First-principles data

FeCoPBr in Pmm2, freestanding sheet, 2 layers | rev-vdW-DF2 (remark: doubtful) | workfunction: 3.58 eV
BaZrO₃ (barium zirconate) in I4/mcm, platinum incorporated on the zirconium sublattice, 1 in 8 | DFT-LDA (remark: doubtful: it includes the strain energy of another functional's geometry) | substitution energy E_sub: 8.73 eV
RbAuTe in P63/mmc, Ba substituting for Rb, 1 in 8 | HSE06 hybrid DFT | theoretical E_LUMO − E_HOMO: 0.000 eV
Ba₄Zn₄N in I4/mmm, potassium incorporated on the barium sublattice, 1 in 16 | r2SCAN meta-GGA | electronic DOS in a window of about ±0.4 eV centered on the Fermi energy: 0.685 states/eV per atom